Simulation summary

r2SCAN+rVV10 predicts that Rb2CePmSe4 in P2/m has an average Bader volume of Rb of 28.7 Å3, an average Bader volume of Ce of 21.5 Å3, an average Bader volume of Pm of 19.7 Å3 and an average Bader volume of Se of 40.0 Å3. r2SCAN meta-GGA gives tetragonal Sn5As4S in I4/mmm, #139 an average Bader volume of Sn of 21.9 Å3, an average Bader volume of As of 25.9 Å3 and an average Bader volume of S of 25.6 Å3. r2SCAN meta-GGA predicts that tetragonal Ba4SrAu5 in P4/mmm, #123 has an average Bader volume of Ba of 27.2 Å3, an average Bader volume of Sr of 19.7 Å3 and an average Bader volume of Au of 36.0 Å3. r2SCAN meta-GGA predicts that orthorhombic Cu5AuGe in Cmmm, #65 has an average Bader volume of Cu of 12.2 Å3, an average Bader volume of Au of 20.2 Å3 and an average Bader volume of Ge of 16.6 Å3. r2SCAN+rVV10 gives hexagonal Y4TeSe3 in P63/mmc, #194 an average Bader volume of Y of 16.4 Å3, an average Bader volume of Te of 39.2 Å3 and an average Bader volume of Se of 31.5 Å3. r2SCAN+rVV10 gives orthorhombic CsAg3Cl4 in Cmmm, #65 an average Bader volume of Cs of 33.5 Å3, an average Bader volume of Ag of 25.1 Å3 and an average Bader volume of Cl of 29.2 Å3. r2SCAN meta-GGA predicts that orthorhombic MgB2C2 in Pnnm, #58 has an average Bader volume of Mg of 5.0 Å3, an average Bader volume of B of 3.3 Å3 and an average Bader volume of C of 17.2 Å3. r2SCAN meta-GGA gives Mg2Ir5GeB2 in P4/mbm an average Bader volume of Mg of 5.1 Å3, an average Bader volume of Ir of 19.0 Å3, an average Bader volume of Ge of 11.3 Å3 and an average Bader volume of B of 6.4 Å3. r2SCAN+U predicts that K3Mg2CoF9 in P-3m1 has an average Bader volume of K of 17.2 Å3, an average Bader volume of Mg of 4.4 Å3, an average Bader volume of Co of 8.9 Å3 and an average Bader volume of F of 13.8 Å3. r2SCAN meta-GGA gives tetragonal Ti4Mn5Al in P4/mmm, #123 an average Bader volume of Ti of 10.5 Å3, an average Bader volume of Mn of 17.0 Å3 and an average Bader volume of Al of 11.8 Å3. r2SCAN meta-GGA gives tetragonal Ta2Ir2In in P4/mbm, #127 an average Bader volume of Ta of 13.4 Å3, an average Bader volume of Ir of 20.5 Å3 and an average Bader volume of In of 19.3 Å3. r2SCAN+rVV10 predicts that trigonal CuNb2S4 in P3m1, #156 has an average Bader volume of Cu of 12.7 Å3, an average Bader volume of Nb of 13.0 Å3 and an average Bader volume of S of 21.4 Å3. r2SCAN meta-GGA gives rhombohedral EuMo6Se8 in R-3, #148 an average Bader volume of Eu of 20.5 Å3, an average Bader volume of Mo of 14.2 Å3 and an average Bader volume of Se of 26.9 Å3. r2SCAN+rVV10 gives AgAuTe2 in Immm an average Bader volume of Ag of 19.9 Å3, an average Bader volume of Au of 22.9 Å3 and an average Bader volume of Te of 31.4 Å3. r2SCAN meta-GGA predicts that orthorhombic Sr3Mg3Ag2 in Pnma, #62 has an average Bader volume of Sr of 24.2 Å3, an average Bader volume of Mg of 24.4 Å3 and an average Bader volume of Ag of 50.2 Å3. r2SCAN meta-GGA predicts that monoclinic Sc6SnAs2Se3 in C2/m, #12 has an average Bader volume of Sc of 11.6 Å3, an average Bader volume of Sn of 34.7 Å3, an average Bader volume of As of 30.6 Å3 and an average Bader volume of Se of 30.4 Å3. r2SCAN meta-GGA predicts that triclinic Ba3Ga4O9 in P-1, #2 has an average Bader volume of Ba of 26.4 Å3, an average Bader volume of Ga of 9.1 Å3 and an average Bader volume of O of 16.9 Å3. r2SCAN meta-GGA predicts that orthorhombic MgPdAl in Pbcm, #57 has an average Bader volume of Mg of 6.6 Å3, an average Bader volume of Pd of 33.3 Å3 and an average Bader volume of Al of 11.4 Å3. r2SCAN meta-GGA predicts that tetragonal MgPd2CuH in P4/mmm, #123 has an average Bader volume of Mg of 5.4 Å3, an average Bader volume of Pd of 19.2 Å3, an average Bader volume of Cu of 13.0 Å3 and an average Bader volume of H of 2.9 Å3. r2SCAN meta-GGA predicts that rhombohedral Cu2NiTi3S8 in R-3m, #166 has an average Bader volume of Cu of 13.3 Å3, an average Bader volume of Ni of 10.3 Å3, an average Bader volume of Ti of 8.9 Å3 and an average Bader volume of S of 22.7 Å3. r2SCAN+rVV10 predicts that triclinic PbRuF7 in P-1, #2 has an average Bader volume of Pb of 20.6 Å3, an average Bader volume of Ru of 9.1 Å3 and an average Bader volume of F of 12.7 Å3. r2SCAN meta-GGA gives monoclinic CaCu3O(PO4)3 in P21/m, #11 an average Bader volume of Ca of 12.2 Å3, an average Bader volume of Cu of 8.5 Å3, an average Bader volume of P of 2.8 Å3 and an average Bader volume of O of 13.8 Å3. r2SCAN+rVV10 predicts that orthorhombic SrGeSe2 in Pmn21, #31 has an average Bader volume of Sr of 19.0 Å3, an average Bader volume of Ge of 21.3 Å3 and an average Bader volume of Se of 34.5 Å3. r2SCAN meta-GGA gives monoclinic BiMgO2F in P21/m, #11 an average Bader volume of Bi of 21.2 Å3, an average Bader volume of Mg of 5.0 Å3, an average Bader volume of O of 15.2 Å3 and an average Bader volume of F of 17.1 Å3. r2SCAN meta-GGA gives hexagonal FeCm4OS6 in P63mc, #186 an average Bader volume of Fe of 11.3 Å3, a ⟨V_Bader⟩(Cm) of 18.5 Å3, an average Bader volume of O of 12.2 Å3 and an average Bader volume of S of 24.5 Å3. r2SCAN meta-GGA gives tetragonal RhPd3Pt2 in P4/mmm, #123 an average Bader volume of Rh of 14.5 Å3, an average Bader volume of Pd of 14.1 Å3 and an average Bader volume of Pt of 16.3 Å3. r2SCAN+U gives hexagonal FeInO3 in P63/mmc, #194 an average Bader volume of Fe of 8.6 Å3, an average Bader volume of In of 11.6 Å3 and an average Bader volume of O of 13.0 Å3. r2SCAN+U gives monoclinic Bi2CuPtO6 in P21/c, #14 an average Bader volume of Bi of 18.1 Å3, an average Bader volume of Cu of 10.0 Å3, an average Bader volume of Pt of 12.6 Å3 and an average Bader volume of O of 11.9 Å3. r2SCAN meta-GGA gives rhombohedral YCu3Se3 in R-3, #148 an average Bader volume of Y of 14.9 Å3, an average Bader volume of Cu of 13.9 Å3 and an average Bader volume of Se of 27.2 Å3. r2SCAN+rVV10 predicts that tetragonal K2GeBr2Cl2 in I4/mmm, #139 has an average Bader volume of K of 23.1 Å3, an average Bader volume of Ge of 15.3 Å3, an average Bader volume of Br of 46.5 Å3 and an average Bader volume of Cl of 29.6 Å3. r2SCAN meta-GGA gives Y2NbRh5Zn2 in P4/mbm an average Bader volume of Y of 14.2 Å3, an average Bader volume of Nb of 13.8 Å3, an average Bader volume of Rh of 20.2 Å3 and an average Bader volume of Zn of 11.9 Å3. r2SCAN meta-GGA gives cubic ZrMn in Fd-3m, #227 an average Bader volume of Zr of 19.3 Å3 and an average Bader volume of Mn of 17.8 Å3.